{"compound": "clean Ir(100) surface after uptake of 10.2 I atoms/nm²", "system": "cell area 1.18 nm²", "method": "r2SCAN+rVV10", "remark": "a rebuilt layer, which a real surface needn't reach; from a provisional projection", "⟨ICOHP⟩ of I–Ir bonds, added I bound to 1 Ir [eV]": -2.57, "mean I-Ir bond order (ICOBI) for added I bonded to 1 Ir": 0.53}
{"compound": "hexagonal gallium mononitride", "system": "complex of calcium substituting for gallium and iron substituting for gallium, charge +1, spin 5/2, about Cs symmetry, nucleus: N with 3 Ga at 1.97 Å and 1 Ca at 2.31 Å, 5.3 Å from the atom with the most spin", "method": "PBEsol on HSE06 geometries", "remark": "the ground state is unsure; not a gapped ground state in this method", "isotropic part of the nitrogen-14 hyperfine tensor [MHz]": 2.30, "axial part b of the ¹⁴N hyperfine interaction (A∥ = a_iso + 2b) [MHz]": 3.58, "¹⁴N nuclear quadrupole coupling constant [MHz]": 0.49, "Voronoi spin population of the atom [electrons]": 0.384}
{"compound": "the reaction Si3H8* → SiH3SiH2SiH2* + H* on Ru/Si-terminated CsCl-type RuSi(110) precovered with 12.3 F per nm²", "system": "0.97 nm² cell", "method": "optB88-vdW//rev-vdW-DF2", "remark": "the same calculation in rev-vdW-DF2 missed its lab check on clean surfaces' barriers; the layer has a lower arrangement that the search missed; the surface itself rearranges; counts from the reactant's rearranged layer; may include a further rebuilding of the surface", "apparent activation energy relative to the gas-phase reactant [eV]": -0.87}
{"compound": "bare TiO2 anatase (101) surface", "system": "C atom (in C6H14N; bonded to H, N and 2 C; C-N 1.47 Å, C-C 1.53 to 1.54 Å) of the adsorbed product of the step SiH3* → SiH2* + H* (earlier: SiH3(NiPr2) dissociates at its bond to NiPr2), adsorbed at a surface density of 0.86 × 10¹⁴ per cm²", "method": "PBEsol ΔSCF on r2SCAN+rVV10 geometries", "remark": "its lab check passed, but had no case like this; the product may have lower forms", "binding energy E_b of the carbon 1s level with respect to the vacuum level of the surface without adsorbates (calibrated to one measured line) [eV]": 290.82}
{"compound": "monoclinic HfO2", "space_group": "P21/c", "system": "Lu on Hf's site next to Sn on Hf's site, in its lowest form at each charge", "method": "DD-r2SCAN", "remark": "the supercell may bias an open shell's anisotropy; not checked against measurements", "P_min (q = 0), lowest principal value of the elastic dipole tensor P_ij (P > 0 for expansion) [eV]": 4.0, "middle principal value of the elastic dipole tensor P_ij at q = 0 (positive = expands the crystal) [eV]": 11.6, "largest principal value of the elastic dipole tensor in charge state 0 (positive for lattice expansion) [eV]": 13.8}
{"compound": "B4 zinc monoxide", "system": "vanadium substituting for zinc, charge +1, spin 1, about C3v symmetry, nucleus: O with 4 Zn at 1.96 to 1.98 Å, 3.8 Å from the atom with the most spin, mean of 6 alike", "method": "PBEsol on HSE06 geometries", "¹⁷O A_iso [MHz]": -2.49, "uniaxial hyperfine constant b of the oxygen-17 nucleus (A∥ = a + 2b) [MHz]": -0.11, "electric quadrupole interaction constant eQV_zz/h of O-17 [MHz]": -0.14, "Voronoi spin population of the atom [electrons]": 0.002}
{"compound": "B on Si's site with added H near the interface of pseudomorphic Si0.75Ge0.25 on Si(001)", "system": "Si side of interface 1, d = 7.5 Å", "method": "DFT-r2SCAN", "remark": "one site in one model; the passivant doesn't stay bonded at the defect; not checked against measurements", "detachment energy of hydrogen as a free atom, with the charge state staying at -1 [eV]": 0.47}
{"compound": "amorphous InGaZnO_x (In/Ga/Zn molar ratio 3/2/1)", "system": "O atom (bonded to 2 In and 1 Zn; to 2 In, 1 Ga and 1 Zn without the defect; 3.43 Å from the defect) at interstitial H (charge -1; as H on metal; nearest metals Ga at 1.6 Å, In at 2.3 Å, Zn at 2.7 Å, In at 2.8 Å and In at 3.3 Å)", "method": "HSE06 on r2SCAN geometries", "remark": "such values missed their lab check; a learned potential made the glass; usually not the lowest form at this charge", "¹⁷O NMR quadrupolar coupling parameter C_Q [MHz]": 3.64}
{"compound": "single Mo adatom at a close-packed step on Mo(110) with 50% Ni in the edge row, at every other site", "method": "transition-state theory on PBEsol", "remark": "the same calculation in r2SCAN+rVV10 missed its lab check on barriers; the adatom is metastable, as it's lower once it enters or rearranges the surface; the added element's arrangement is assumed; the prefactor is assumed, and may be tenfold off", "exchange rate per path for step descent at 25 °C [s⁻¹]": 2.3e+06, "exchange rate per path for step descent at 100 °C [s⁻¹]": 3.6e+07, "exchange rate per path for step descent at 250 °C [s⁻¹]": 8.5e+08, "exchange rate per path for step descent at 400 °C [s⁻¹]": 4.8e+09}
{"compound": "Si3N4 on the polar planes of Al0.25Ga0.75N", "system": "Al atom (bonded to 4 N at 1.80 to 1.95 Å; 3.7 Å from the defect's centre; 1.4 Å into the Al0.25Ga0.75N from the interface at the N face (000-1) of Al0.25Ga0.75N) at interstitial H (charge -1; 4.6 Å into the Al0.25Ga0.75N from the interface at the N face (000-1) of Al0.25Ga0.75N) in a stack", "method": "r2SCAN ΔSCF on HSE06 geometries", "remark": "atoms' shifts narrowly missed their lab check; one small model of the interface; the frozen core made Al's shifts 12% off in test molecules", "Al 2p core-level shift relative to the mean binding energy inside defect-free Al0.25Ga0.75N [eV]": -0.60}
{"compound": "α-cristobalite SiO2(101) with 4.9 single silanols per nm²", "system": "reaction O-SiH2(NHtBu)* + OH → O-SiH(NHtBu)(OH)* + H (ligand's substitution by a radical; following O-H* + SiH2(NHtBu)2 → O-SiH2(NHtBu)* + tBuNH2; the grafted Si is bonded to one O of the surface), 1.63 nm² cell", "method": "ωB97M-V//r2SCAN+rVV10", "remark": "not checked against measurements", "E(separated products, best site found) − E(separated reactants) [eV]": -1.93}
{"compound": "Si(100)-(2×1) with two F atoms per dimer, one at each end", "system": "O atom (in C5H2F6O2; bonded to H and C; donating an H bond to O) of reacted hexafluoroacetylacetone (enol) (inserted into a surface Si-Si bond), adsorbed at a surface density of 0.85 × 10¹⁴ per cm²", "method": "r2SCAN on r2SCAN+rVV10 geometries", "remark": "other products may be lower", "Bader atomic charge q(O) in the electronic ground state [e]": -1.18, "Bader atomic charge q(O) in the core-hole final state, hole charge counted [e]": -0.71, "Bader electrons gained by the adsorbate upon core-hole creation (overestimates the charge transfer)": 0.17}
{"compound": "tetragonal strontium titanium trioxide", "system": "ruthenium substituting for titanium, spin magnetic moments of 2 and 3 μB in charge states +2 and +1, respectively", "method": "DD-r2SCAN + one-dimensional multiphonon theory with HSE06 coupling", "remark": "a lower electronic state was found; the carrier changes its orbital on the way; depends on the cell's size; may include a distortion of the host itself; from an extrapolated curve; such values missed their lab check badly, and real capture can be far faster", "σ_p (direct multiphonon, 300 K, q = +1) [cm²]": 1.4e-16}
{"compound": "cyclo[CH(SiI)CHCHCHCH]* → (Cp)* + SiI* over ZrSi2(021) with Si termination, indexed with c < a < b", "method": "optB88-vdW//rev-vdW-DF2", "remark": "not checked against measurements", "surface reaction energy ΔE, each adsorbate in its own cell [eV]": -0.53}
{"compound": "aluminum on the gallium site near the Al2O3/GaN(0001) interface", "system": "interface 1: Ga-polar GaN(0001) against Al2O3, site 3.5 Å into GaN with 4 N neighbours", "method": "DFT-HSE06", "remark": "one site in one model", "net spin magnetic moment in charge state 0 [μB]": 0.00, "closest-neighbor bond length of the Al atom, to N, charge state 0 [Å]": 1.894, "q_IAO(Al), charge state 0 [e]": 1.08}
{"compound": "surface reaction AlH(CH3)2Cl(ads) + NiCl(ads) → Al(CH3)2Cl(ads) + NiHCl(ads) on Al-terminated NiAl(100)", "method": "harmonic transition-state theory on RPBE//rev-vdW-DF2", "remark": "further bonds break past the saddle", "log10 k_b (s⁻¹ per site, unit coverages) at 300 °C": 5.3}